Calculated properties

Task: estimate the PBEsol result for P substituting for C (next to 5 Nb) in TiNbCN (P-6m2) (16.7% P).
Answer: density of states within about 0.4 eV of the Fermi energy 0.475 states/eV per atom

Task: estimate the HSE12s result for Ga₄Mg₂Zn₃ (Fmmm, no. 69).
Answer: density of states within about 0.4 eV of the Fermi energy 0.315 states/eV per atom

Q: What does r2SCAN+SOC give for Cd substituting for Ga (9-fold site) in YPd6Ga4 (P-6m2) (1 in 12)?
A: The density of states within about 0.4 eV of the Fermi energy is 0.383 states/eV per atom.

Q: What does r²SCAN give for neutral interstitial Al in AlNbPd₅ (P4/mmm, no. 123) (28-atom cell)?
A: The density of states within about 0.4 eV of the Fermi energy is 0.582 states/eV per atom.

Task: estimate the SCAN+rVV10 result for a neutral Zn-on-Ta antisite in TaMn4Zn (F-43m) (24-atom cell) (remark: doubtful).
Answer: density of states within about 0.4 eV of the Fermi energy 0.900 states/eV per atom, net μ_spin per cell 14.92 Bohr magnetons and highest spin magnetic moment among all atomic sites 1.207 Bohr magnetons

Task: estimate the r²SCAN result for a Ti-on-Sc substitution in ScSnTe (P4/nmm, no. 129) (1 in 8).
Answer: density of states within about 0.4 eV of the Fermi energy 0.427 states/eV per atom

Q: What does PBEsol give for Na substituting for W in W2C (P-31m) (1 in 18)?
A: The density of states within about 0.4 eV of the Fermi energy is 0.462 states/eV per atom.

Q: What does HSE06 give for a neutral Au-on-Pt antisite defect (next to 2 Au and 10 Pt) in AuPt₃ (Pmmm, no. 47) (32-atom cell)?
A: The density of states within about 0.4 eV of the Fermi energy is 0.829 states/eV per atom.

Task: estimate the optB88-vdW result for a neutral Pd-on-Ag antisite defect in Ag₄CaPd₂ (I4/mmm, no. 139) (28-atom cell).
Answer: density of states within about 0.4 eV of the Fermi energy 0.365 states/eV per atom

Task: estimate the PBEsol result for Pt substituting for Pd in CaPd3Au2 (P6/mmm) (5.56% Pt).
Answer: density of states within about 0.4 eV of the Fermi energy 0.571 states/eV per atom

Q: What does r²SCAN give for a Ta-on-Nb substitution in 3R-NbSe₂ (R3m, no. 160) (8.33% Ta) (remark: doubtful: the cells may differ in a second way, such as a distortion that only some of them made, so their differences needn't come from the stated change)?
A: The density of states within about 0.4 eV of the Fermi energy is 0.622 states/eV per atom.

Task: estimate the mBEEF result for a neutral missing Zr atom (13-fold site) in Te₂Zr₃ (I4/mmm, no. 139) (25-atom cell).
Answer: density of states within about 0.4 eV of the Fermi energy 0.720 states/eV per atom

Task: estimate the r2SCAN+rVV10 result for MnNi6Zn (P-6m2).
Answer: density of states within about 0.4 eV of the Fermi energy 0.719 states/eV per atom, spin polarization around the Fermi energy -47.27 % and highest spin magnetic moment among all atomic sites 3.607 Bohr magnetons

Q: What does r²SCAN give for a neutral missing Ba atom (site 2 of 2) in Ba₃O₉Ru₂Zr (P6₃/mmc, no. 194) (30-atom cell)?
A: The density of states within about 0.4 eV of the Fermi energy is 0.489 states/eV per atom.

Q: What does rVV10 give for a Ni-on-Ti substitution in Te₄TiZr (P2/m, no. 10) (1 in 4)?
A: The density of states within about 0.4 eV of the Fermi energy is 0.545 states/eV per atom.

Q: What does HSE12s give for a neutral Al vacancy in ZrTa2AlC2 (P63/mmc) (48-atom cell) (remark: doubtful: the average over energy may be far from the value at the Fermi level itself, and can even change the other way)?
A: The density of states within about 0.4 eV of the Fermi energy is 0.281 states/eV per atom.

Q: What does r2SCAN+SOC give for a Ta-on-Hf substitution in full-Heusler HfNi₂Sn (Fm3̄m, no. 225) (1 in 8)?
A: The density of states within about 0.4 eV of the Fermi energy is 0.467 states/eV per atom.

Task: estimate the r²SCAN result for a neutral missing Fe atom in Fe₄Pt₅ (I4/mmm, no. 139) (27-atom cell).
Answer: density of states within about 0.4 eV of the Fermi energy 0.701 states/eV per atom, spin polarization around the Fermi energy -43.37 %, net μ_spin per cell 41.34 Bohr magnetons and highest spin magnetic moment among all atomic sites 3.393 Bohr magnetons

Q: What does mBEEF give for a neutral C interstitial in IrRh (R-3m) (32-atom cell)?
A: The density of states within about 0.4 eV of the Fermi energy is 1.081 states/eV per atom.

Task: estimate the r²SCAN result for a neutral N interstitial in MoNb₁₄Ta (P4/mmm, no. 123) (32-atom cell).
Answer: density of states within about 0.4 eV of the Fermi energy 1.080 states/eV per atom

Task: estimate the rSCAN result for Zn substituting for Ni in Ni4CuIn (F-43m) (1 in 16) (remark: not the ground state; doubtful).
Answer: density of states within about 0.4 eV of the Fermi energy 0.926 states/eV per atom

Task: estimate the PBEsol result for AsNiTi (Pnma, no. 62).
Answer: density of states within about 0.4 eV of the Fermi energy 0.713 states/eV per atom

Q: What does HSE06 give for an Ag-on-Zn substitution (11-fold site) in LaPt₄Zn₆ (P6̄m2, no. 187) (1 in 18)?
A: The density of states within about 0.4 eV of the Fermi energy is 0.316 states/eV per atom.

Task: estimate the r²SCAN result for an Al-on-Si substitution (10-fold site) in MoSi₂ (Pnma, no. 62) (1 in 16).
Answer: density of states within about 0.4 eV of the Fermi energy 0.155 states/eV per atom

Q: What does PBEsol give for a Se-on-Te substitution in BiLaTeY (R3m, no. 160) (1 in 7)?
A: The density of states within about 0.4 eV of the Fermi energy is 0.461 states/eV per atom.

Task: estimate the r2SCAN+SOC result for MnRh₃Ti₄ (P4/mmm, no. 123) (remark: doubtful: the cells may differ in a second way, such as a distortion that only some of them made, so their differences needn't come from the stated change).
Answer: density of states within about 0.4 eV of the Fermi energy 0.822 states/eV per atom

Task: estimate the HISS result for a neutral Mg-on-Pd antisite (site 3 of 4) in Ca3MgPd8 (Cm) (36-atom cell).
Answer: density of states within about 0.4 eV of the Fermi energy 0.277 states/eV per atom

Q: What does r²SCAN give for a neutral Ar interstitial in Sn₄Zn (C2/c, no. 15) (30-atom cell) (remark: doubtful: the cells may differ in a second way, such as a distortion that only some of them made, so their differences needn't come from the stated change)?
A: The density of states within about 0.4 eV of the Fermi energy is 0.421 states/eV per atom.

Q: What does WC give for GaMo₆Pt (Pm3̄, no. 200) (remark: doubtful: the average over energy may be far from the value at the Fermi level itself, and can even change the other way)?
A: The density of states within about 0.4 eV of the Fermi energy is 0.702 states/eV per atom.

Task: estimate the BEEF-vdW result for a neutral B interstitial in Sr2Rh5Zn5 (Pmmm) (24-atom cell).
Answer: density of states within about 0.4 eV of the Fermi energy 0.533 states/eV per atom

Q: What does r2SCAN+SOC give for a neutral Te-on-P antisite in La4GePTe2 (P2/m) (32-atom cell)?
A: The density of states within about 0.4 eV of the Fermi energy is 0.346 states/eV per atom.

Task: estimate the r²SCAN result for a neutral Cu-on-Pd antisite (site 3 of 3) in CaPd6Cu6 (C2/m) (26-atom cell).
Answer: density of states within about 0.4 eV of the Fermi energy 0.324 states/eV per atom